DFT results

Hf2WSSe5 (space group P3m1) was studied in LDA, where its mean density of states in a window of roughly ±0.2 eV centred on E_F equals 0.219 states/eV per atom. Within SevenNet-0 (machine-learned potential), FeInAl2 (space group I4/mmm) is found to have an incompressibility of 81 GPa. V2WNb2 (space group R-3m) was studied in r2SCAN, where its atomic volume equals 15.6 Å³/atom. Ti2CoPb (space group F-43m) was studied in HSE06 (remark: doubtful), where its computed E_g equals 0.26 eV. Within HSE06, ordered ZnSn0.5Ge0.5N2 (space group Pc) is found to have a computed E_g of 2.23 eV. Within optB88-vdW, Ta3As5 (space group Cmcm) (remark: doubtful: this method may have relaxed the cell to another structure than the given one) is found to have a mean density of states in a window of roughly ±0.4 eV centred on E_F of 0.569 states/eV per atom. Within r2SCAN, Rb2NbSeI2Br3 (space group Fmm2) (remark: without LO-TO splitting) is found to have a highest phonon wavenumber at q = 0 (without LO–TO splitting) of 344 cm^-1. Within SOGGA11, Ti3PtZn2 (space group P-3m1) is found to have a ΔH_f of -0.39 eV/atom. chalcopyrite CdSnAs2 (space group I-42d) (-1.5% biaxial strain in the (100) plane) was studied in r2SCAN, where its atomic volume equals 28.0 Å³/atom. antiperovskite La3InO (space group Pm-3m) was studied in r2SCAN, where its incompressibility equals 70 GPa. W2RuPt (space group P4/mmm) was studied in LDA (remark: without LO-TO splitting), where its highest phonon wavenumber at q = 0 (without LO–TO splitting) equals 218 cm^-1. LiIrTe2 (space group P-3m1) was studied in SevenNet-l3i5 (machine-learned potential) (remark: without LO-TO splitting), where its highest phonon wavenumber at q = 0 (without LO–TO splitting) equals 259 cm^-1.